First-principles data

Calculations on 4H-CSi (P6_3mc) (-0.5% biaxial strain in the (10-10) plane) with Tersoff (force field) yield a strain-induced change in total energy of 0.917 meV/atom and a direction-averaged in-plane stress σip (positive for tension) of -2.940 GPa.
Calculations on GaAlN2 (P3m1) (+2% uniaxial strain along [11-20]) with LDA yield a strain-induced change in total energy of 3.848 meV/atom and a uniaxial tensile stress (negative in compression) of 5.902 GPa.
With MACE-MPA-0 (machine-learned potential), we obtain for a two-dimensional (2D) nanosheet of MoS4Ta (+3% biaxial strain in its plane) a strain-induced change in total energy of 23.23 meV/atom and an avg. in-plane σ2D (tension > 0) of 3.720 N/m.
Calculations on monoclinic HfSi4TiZr2 (Pm) (-1% biaxial strain in the (001) plane) with PET-OMAD-S (machine-learned potential) yield a strain-induced change in total energy of 3.174 meV/atom and a direction-averaged in-plane stress σip (positive for tension) of -3.135 GPa.
With PBEsol, we obtain for high-temperature O5V3 (-3% biaxial strain in the (001) plane, other dimensions held) (remark: doubtful) a strain-induced change in total energy of 24.03 meV/atom.
With rev-vdW-DF2, we obtain for Cd3Br4Cl2 (P-1) (-3.6% biaxial strain in the (100) plane, other dimensions held) a strain-induced change in total energy of 18.71 meV/atom and a direction-averaged in-plane stress σip (positive for tension) of -2.904 GPa.
Calculations on rhombohedral Ga2InO6Sc (R3) (+0.75% biaxial strain in the (0001) plane) with SevenNet-0+D3(BJ) (machine-learned potential) yield a strain-induced change in total energy of 1.298 meV/atom and a direction-averaged in-plane stress σip (positive for tension) of 2.493 GPa.
With PET-OMat-S (machine-learned potential), we obtain for cubic AgBr6InRb2 (Fm-3m) (-2.4% biaxial strain in the (001) plane) a strain-induced change in total energy of 5.292 meV/atom and a direction-averaged in-plane stress σip (positive for tension) of -1.102 GPa.
Calculations on CuPt-type In0.5Ga0.5As (+0.8% biaxial strain in the (0001) plane) with PBEsol yield a strain-induced change in total energy of 1.168 meV/atom and a direction-averaged in-plane stress σip (positive for tension) of 1.006 GPa.
Calculations on MnTe (Fm-3m) (+0.5% biaxial strain in the (111) plane) with r2SCAN (remark: not the ground state; doubtful: it includes the strain energy of another functional's geometry) yield a strain-induced change in total energy of -6.110 meV/atom.
With MACE-MPA-0 (machine-learned potential), we obtain for orthorhombic Al4Co2RhRu (Pmm2) (+0.5% uniaxial strain along [001]) a strain-induced change in total energy of 0.284 meV/atom and a uniaxial tensile stress (negative in compression) of 1.451 GPa.
With PET-OMat-S (machine-learned potential), we obtain for monoclinic ordered Sn0.5Ge0.5O2 (P2_1/c) (-1% biaxial strain in the (001) plane) a strain-induced change in total energy of 2.134 meV/atom and a direction-averaged in-plane stress σip (positive for tension) of -3.135 GPa.
With PET-MAD-S 1.6 (machine-learned potential), we obtain for HfZr4N5 (I4/m) (-1% uniaxial strain along [001]) a strain-induced change in total energy of 1.848 meV/atom and a uniaxial tensile stress (negative in compression) of -4.955 GPa.
Calculations on Al (Fm-3m) (+2% uniaxial strain along [111]) with EAM (force field) yield a strain-induced change in total energy of 1.810 meV/atom and a uniaxial tensile stress (negative in compression) of 1.836 GPa.
Calculations on rhombohedral NiPd (R-3m) (+1.5% biaxial strain in the (0001) plane) with CHGNet 0.3.0 (machine-learned potential) yield a strain-induced change in total energy of 5.048 meV/atom and a direction-averaged in-plane stress σip (positive for tension) of 3.732 GPa.
With r²SCAN+D3(BJ), we obtain for BiAlSb2Te6 (R3m) (+2.4% biaxial strain in the (0001) plane, other dimensions held) a strain-induced change in total energy of 10.13 meV/atom and a direction-averaged in-plane stress σip (positive for tension) of 2.057 GPa.
With PET-MAD-S 1.6 (machine-learned potential), we obtain for Co3NiSi8 (Pm-3m) (+2.4% uniaxial strain along [001], other dimensions held) a strain-induced change in total energy of 4.883 meV/atom and a uniaxial tensile stress (negative in compression) of 5.084 GPa.
Calculations on rhombohedral CrFeO3 (R-3) (+2.4% uniaxial strain along [0001]) with rigid-ion Morse (force field) yield a strain-induced change in total energy of 4.446 meV/atom and a uniaxial tensile stress (negative in compression) of 6.250 GPa.
Calculations on trigonal Ge6SiSn5 (P3m1) (-3% biaxial strain in the (11-20) plane, other dimensions held) with MS2 (remark: doubtful) yield a strain-induced change in total energy of 23.68 meV/atom.
With MACE-MPA-0 (machine-learned potential), we obtain for YNbO4 (P21) (-1.6% biaxial strain in the (100) plane) a strain-induced change in total energy of 5.735 meV/atom and a direction-averaged in-plane stress σip (positive for tension) of -4.596 GPa.
Calculations on HfSnO4 (Cmmm) (+0.8% biaxial strain in the (100) plane) with PET-OMat-S (machine-learned potential) yield a strain-induced change in total energy of 2.452 meV/atom and a direction-averaged in-plane stress σip (positive for tension) of 3.801 GPa.
Calculations on orthorhombic Ag9AuIn2 (Cmmm) (+0.8% uniaxial strain along [100]) with r2SCAN (remark: doubtful) yield a strain-induced change in total energy of 0.437 meV/atom.
With PBE, we obtain for In4PAsSb2 (P3m1) (-0.75% biaxial strain in the (0001) plane) a strain-induced change in total energy of 1.054 meV/atom and a direction-averaged in-plane stress σip (positive for tension) of -0.706 GPa.
Calculations on tetragonal ordered W0.5Mo0.5O3 (P4cc) (-0.5% biaxial strain in the (100) plane) with PBE yield a strain-induced change in total energy of 0.247 meV/atom and a direction-averaged in-plane stress σip (positive for tension) of -0.596 GPa.
With SevenNet-l3i5 (machine-learned potential), we obtain for hexagonal GdTe2Y (P-6m2) (-1.2% biaxial strain in the (11-20) plane) a strain-induced change in total energy of 2.420 meV/atom and a direction-averaged in-plane stress σip (positive for tension) of -1.047 GPa.
With PET-OMat-S (machine-learned potential), we obtain for Ru2RhCo (Pmm2) (+3% biaxial strain in the (001) plane, other dimensions held) a strain-induced change in total energy of 37.92 meV/atom and a direction-averaged in-plane stress σip (positive for tension) of 14.34 GPa.
With PET-OMat-S (machine-learned potential), we obtain for FeIr (R-3m) (+3% biaxial strain in the (0001) plane, other dimensions held) a strain-induced change in total energy of 6.955 meV/atom and a direction-averaged in-plane stress σip (positive for tension) of 5.574 GPa.
Calculations on monoclinic ordered In0.375Ga0.625N (Pm) (+0.5% biaxial strain in the (001) plane) with GFN1-xTB (tight binding) yield a strain-induced change in total energy of 0.405 meV/atom and a direction-averaged in-plane stress σip (positive for tension) of 0.859 GPa.
With PBE, we obtain for tetragonal ordered Mg0.5Zn0.5O (P-4m2) (-0.75% biaxial strain in the (001) plane) a strain-induced change in total energy of 0.486 meV/atom and a direction-averaged in-plane stress σip (positive for tension) of -0.782 GPa.
Calculations on Al2PBi (R3m) (+1.5% biaxial strain in the (11-20) plane, other dimensions held) with PET-OMat-S (machine-learned potential) yield a strain-induced change in total energy of 4.486 meV/atom and a direction-averaged in-plane stress σip (positive for tension) of 1.773 GPa.
With PET-OMat-S (machine-learned potential), we obtain for tetragonal CoHfNiSi2 (I-4m2) (+1.5% biaxial strain in the (100) plane) a strain-induced change in total energy of 4.816 meV/atom and a direction-averaged in-plane stress σip (positive for tension) of 3.784 GPa.
With PBE, we obtain for zinc-blende AlP (F-43m) (+0.75% biaxial strain in the (001) plane) a strain-induced change in total energy of 0.917 meV/atom and a direction-averaged in-plane stress σip (positive for tension) of 0.932 GPa.